- the reactant complex of the gas-phase oxidative addition Ru(acac)2(CO) + CH3CH2I → Ru(C2H5)(acac)2I(CO), singlet; acac: acetylacetonate: ωB97X-D3(BJ) entropy at 298 K and 1 bar relative to the separated reactants -172.4 J/(mol K), total Hirshfeld charge on the first reactant's atoms -0.22 e
- Au (Fm3̄m), Au vacancy at the coherent twin boundary on (111): r2SCAN (VASP) (remark: not checked against measurements) segregation energy (on the site nearest the fault plane, negative if bound) 0.037 eV, segregation energy (on the lowest site near the fault, negative if bound) 0.019 eV
- gaseous AlH3(py), name: trihydrido(pyridine)aluminium: G0W0@ωB97X-D3(BJ)//ωB97X-D3(BJ) (remark: not checked against measurements) binding energy of occupied level 14 (counted from the highest, with levels of like energy grouped) 25.4 eV, binding energy of occupied level 15 (counted from the highest, with levels of like energy grouped) 26.4 eV, binding energy of occupied level 16 (counted from the highest, with levels of like energy grouped) 30.5 eV
- Si, B_Si–Se_Si, overall spin moment 0 μB when the defect charge is +1, 1 μB when it is 0: DD-r2SCAN mass-weighted displacement ΔQ between the charge states (+1/0) 0.45 amu^½ Å, largest displacement of an atom between the charge states (+1/0) 0.02 Å
- OH adsorbed on GaN(10-10), with one OH on each top Ga and one H on each top N, associative (non-dissociative) adsorption at 1.01 nm⁻²: r2SCAN+rVV10 (remark: at best metastable, as a reacted form is lower in r2SCAN+rVV10) net Bader charge on the adsorbate -0.11 e, vacuum level shift on adsorption 0.13 eV, magnitude of the adsorbate's Hirshfeld spin moment 0.88 μB
- solid Cr(thd)3, hypothetical molecular crystal built by substitution in the Sc analogue's structure, C2/c, 4 f.u. in the primitive cell, crystallographic disorder replaced by an ordered arrangement: rev-vdW-DF2 (remark: this method missed its lab check on differences between like compounds; this functional's sublimation energies depend on the pseudopotentials) static sublimation energy (no vibrations) 150.3 kJ/mol, sublimation enthalpy at 298 K (estimated as the static energy minus 2RT) 145.4 kJ/mol, energy to separate the crystal into unrelaxed molecules 163.7 kJ/mol, energy change of a free molecule on relaxing from its shape in the crystal -13.4 kJ/mol
- gaseous Ti(tBu)(OMe)3, name: (tert-butyl)trimethoxotitanium: binary-encounter-Bethe (BEB) theory on Hartree-Fock orbitals with an ωB97M-V threshold (remark: not checked against measurements) electron-impact ionization rate coefficient (Maxwellian electrons, kT = 2 eV) 6e-16 m³/s, electron-impact ionization rate coefficient (Maxwellian electrons, kT = 3 eV) 4.5e-15 m³/s, electron-impact ionization rate coefficient (Maxwellian electrons, kT = 5 eV) 3e-14 m³/s, electron-impact ionization rate coefficient (Maxwellian electrons, kT = 10 eV) 1.7e-13 m³/s
- H interstitial in an amorphous In-Sn mixed oxide (In:Sn = 5:1 by moles of metal), structure 5, 155 atoms per cell: r2SCAN (remark: a learned potential made the glass; not checked against measurements; the RPA puts such levels lower in energy) transition level below conduction band (+1/-1, between each charge's most stable site, counting only the hydride at -1) -1.76 eV, transition level below conduction band (+1/-1, between each charge's most stable site) -1.39 eV